First-principles data

Crystal & Case & Method & Remark & Piezoelectric constant e33 [C/m²] & Piezoelectric constant e31 [C/m²] & Piezoelectric constant e32 [C/m²] & Piezoelectric constant e15 [C/m²] & Piezoelectric constant e24 [C/m²] \\
\hline
polar orthorhombic (Pca21) HfO2 with Ti on 6.25% of the cation sites & (001) film at +1% biaxial strain, one quasi-random Hf30Ti2O64 cell, single domain, axis 1 the long one and 3 along the polarization as counted from fluorite & DFT-LDA & not checked against measurements & -1.92 & -2.28 & -1.75 & -0.44 & 0.64 \\
polar o-ZrO$_2$ with 3.12% of the cations replaced by Mg and 1.56% of the O sites left vacant as compensation & biaxially strained (+3%) (001) film, one Zr$_{31}$MgO$_{63}$ special quasi-random supercell, monodomain state, direction 1 the long axis and direction 3 the polar axis, with P measured from fluorite & DFT-LDA & not checked against measurements & -2.41 & -2.80 & -2.12 & -0.56 & 0.52 \\